Calculations on RhRu₂ (No. 12) with r²SCAN yield a bulk modulus of 319 GPa.